Computed values

Sc2CS (P3m1)
functional: DFT (LDA)
theoretical bandgap: 1.16 eV

Bi2As2SeTe2S3, 2D sheet, on the lattice of Bi2Sb2SeTe2S3
functional: PBE0@PBE
theoretical bandgap: 1.61 eV

GeWO5 (I4mm)
functional: HSE06@PBE
theoretical bandgap: 3.63 eV

WMo3S2Se6 (Cm)
functional: HSE06+D3(BJ)-ATM
theoretical bandgap: 1.33 eV

Tl9Sb2AsS9 (P3m1)
functional: HSE06@PBE
theoretical bandgap: 2.10 eV

InCu3PdV3 (P4mm)
functional: DFT (LDA)
theoretical bandgap: 0.00 eV

open-framework Si (Si24) (Cmcm)
functional: HSE06@PBE
theoretical bandgap: 1.03 eV
experiment: band gap = 1.3 eV (open-framework Si24, quasidirect)

molybdomenite (PbSeO3), +1% uniaxial strain along [100]
functional: r2SCAN+rVV10
theoretical bandgap: 3.31 eV
experiment: unstrained PbSeO3 (P21/m): band gap = 3.17 eV

Ti3W4 (Fmmm), +1.6% uniaxial strain along [001], other dimensions held
functional: DFT-PBE
theoretical bandgap: 0.00 eV

Hf3PbO4H6 (Fm-3m), at 12 GPa
functional: DFT-PBE
theoretical bandgap: 1.51 eV

Si5C7 (Cm), +1% biaxial strain in the (010) plane
functional: DFT (LDA)
theoretical bandgap: 0.00 eV

As2Te (P4/nmm)
functional: DFT (LDA)
theoretical bandgap: 0.00 eV

WIr (P4/mmm)
functional: DFT (LDA)
theoretical bandgap: 0.00 eV

vacancy-ordered double perovskite PtRb2Br6, on the lattice of Rb2SeBr6
functional: HSE06@PBE
theoretical bandgap: 2.35 eV

Ga3InSe2S2 (P3m1)
functional: GW (G₀W₀@PBE)
theoretical bandgap: 1.83 eV

Si4GeC3 (P-43m), +0.5% uniaxial strain along [111]
functional: optB86b-vdW
theoretical bandgap: 0.00 eV

L12 Co3Ta (Pm-3m), +1.5% biaxial strain in the (110) plane, other dimensions held
functional: DFT-PBEsol
theoretical bandgap: 0.00 eV

AlGa3P3As (Amm2), +2.4% uniaxial strain along [100]
functional: PBE0@PBE
theoretical bandgap: 2.54 eV

GaAlN2 (R3m), -0.75% uniaxial strain along [11-20]
functional: PBE0@PBE
theoretical bandgap: 4.66 eV

SnHfS2Se2 (Cm), +1.6% biaxial strain in the (001) plane
functional: DFT-PBEsol
theoretical bandgap: 0.00 eV

AuBiCl4 (Cmmm)
functional: LDA (VWN)
theoretical bandgap: 0.71 eV

Ti4ZrN5 (R-3m), +1.6% biaxial strain in the (0001) plane
functional: DFT-r2SCAN
theoretical bandgap: 0.00 eV

InAg2Au (Fm-3m), at 6 GPa
functional: DFT-PBEsol
theoretical bandgap: 0.00 eV

TiZr2HfO8 (P-42m), at 7.5 GPa
functional: r2SCAN0
theoretical bandgap: 6.23 eV